Computed values

With DFT-PBE, we obtain for Tl2Pb2CuO6 in I4/mmm (P = 2.5 GPa) a density of states within about 0.4 eV of the Fermi level of 0.104 states/eV per atom.
Calculations on ordered Ta0.5Nb0.5N in P-6m2 with DFT-PBE yield a density of states within about 0.4 eV of the Fermi level of 0.091 states/eV per atom and an energy relative to the P-62m order of -0.279 meV/atom.
Calculations on TaWN2 in Pmm2 with DFT-r2SCAN yield a density of states within about 0.4 eV of the Fermi level of 0.385 states/eV per atom.
With rev-vdW-DF2, we obtain for HfTaSSe3 in P3m1 a density of states within about 0.4 eV of the Fermi level of 0.340 states/eV per atom.
Calculations on Pt10In2CS in Pmmm (P = 1.5 GPa) with DFT-PBE yield a density of states within about 0.4 eV of the Fermi level of 0.389 states/eV per atom.
With DFT-PBE, we obtain for Ta5V3N8 in Fmm2 (applied [001]–[100] shear of +1.12%) a density of states within about 0.4 eV of the Fermi level of 0.126 states/eV per atom, an energy relative to the unstrained cell of 0.898 meV/atom and a shear stress of 2.510 GPa.
Calculations on LuMn4Al8 in I4/mmm (P = 4 GPa) with DFT-r2SCAN yield a density of states within about 0.4 eV of the Fermi level of 0.527 states/eV per atom.
With PBE+D3(BJ), we obtain for NbWMo2Se8 in Imm2 (+1.5% biaxial strain in (010), no Poisson relaxation) (remark: doubtful) a density of states within about 0.4 eV of the Fermi level of 0.256 states/eV per atom.
Calculations on Hf5ZrN6 in P-6m2 ((0001)-plane biaxial strain: -3%) with LAK yield a density of states within about 0.4 eV of the Fermi level of 0.258 states/eV per atom.
Calculations on HfWO5 in Pmm2 (P = 8 GPa) with DFT (LDA) yield a density of states within about 0.4 eV of the Fermi level of 0.328 states/eV per atom.
Calculations on BaCuF4 in Cmc2_1 (uniaxially strained by -1% along [100]) with DFT-PBEsol yield a density of states within about 0.4 eV of the Fermi level of 0.331 states/eV per atom and an energy relative to the unstrained cell of 0.104 meV/atom.
With rev-vdW-DF2, we obtain for TaW3S7Se in P3m1 a density of states within about 0.4 eV of the Fermi level of 0.179 states/eV per atom.
With DFT-PBE, we obtain for ordered VSe0.5Te1.5 in P-3m1 (same cell size and shape as W2SeTe3) a density of states within about 0.4 eV of the Fermi level of 0.535 states/eV per atom, a spin polarisation near the Fermi level of -22.18 % and a largest spin moment on one atom of 1.206 μB.
Calculations on NbW3S8 in Pmm2 ((010)-plane biaxial strain: +2.4%) with GFN1-xTB (tight binding) yield a density of states within about 0.4 eV of the Fermi level of 0.320 states/eV per atom, an energy relative to the unstrained cell of 12.47 meV/atom and a mean in-plane stress, positive in tension of 4.567 GPa.
Calculations on Ni6AuCu2Sn3 in P-3m1 ((0001)-plane biaxial strain: +2%) with LAK yield a density of states within about 0.4 eV of the Fermi level of 0.570 states/eV per atom, an energy relative to the unstrained cell of 9.308 meV/atom and a mean in-plane stress, positive in tension of 4.982 GPa.
With optB88-vdW, we obtain for AuBS2 in Pmc2_1 a density of states within about 0.4 eV of the Fermi level of 0.171 states/eV per atom.